First-principles data

Calculations on ZnO (under uniaxial strain of -1.5% in the [0001] direction) with PBEsol yield a strain energy of 1.201 meV/atom and a uniaxial stress (+ tensile, − compressive) of -2.042 GPa.

Calculations on GeSi₂O₆ (space group C222, No. 21) (+3% strain along [010], no Poisson relaxation) with rigid-ion Morse (force field) yield a strain energy of 7.469 meV/atom and a uniaxial stress (+ tensile, − compressive) of 5.356 GPa.

With SevenNet-0 (machine-learned potential), we obtain for ordered In₀.₅Ga₀.₂₅Al₀.₂₅P₀.₅As₀.₅ (space group Pm, No. 6) (under biaxial strain of +3.6% in the (010) plane, other dimensions fixed) a strain energy of 25.54 meV/atom and a mean in-plane stress (negative in compression) of 4.178 GPa.

Calculations on TlGaSSe (space group P3m1, No. 156) (+2.25% equibiaxial strain in (0001)) with PBE+D3(BJ) yield a strain energy of 6.218 meV/atom and a mean in-plane stress (negative in compression) of 1.705 GPa.

Calculations on ordered Sn₀.₂₅Si₀.₇₅O₂ (space group C2/m, No. 12) (under uniaxial strain of -3% in the [010] direction) with rigid-ion Morse (force field) yield a strain energy of 10.19 meV/atom and a uniaxial stress (+ tensile, − compressive) of -12.33 GPa.

Calculations on ordered CdTe₀.₂₅S₀.₂₅Se₀.₅ (space group P3m1, No. 156) (-1.5% equibiaxial strain in (0001)) with PET-MAD-S 1.6 (machine-learned potential) yield a strain energy of 3.240 meV/atom and a mean in-plane stress (negative in compression) of -1.190 GPa.

Calculations on Ti₄CoAl₇ (space group Imm2, No. 44) (under biaxial strain of -4.5% in the (001) plane, other dimensions fixed) with SevenNet-l3i5 (machine-learned potential) yield a strain energy of 58.16 meV/atom and a mean in-plane stress (negative in compression) of -15.15 GPa.

With CHGNet 0.3.0 (machine-learned potential), we obtain for Ir₂Co₃ (space group Immm, No. 71) (-1.5% equibiaxial strain in (001)) a strain energy of 5.709 meV/atom and a mean in-plane stress (negative in compression) of -4.812 GPa.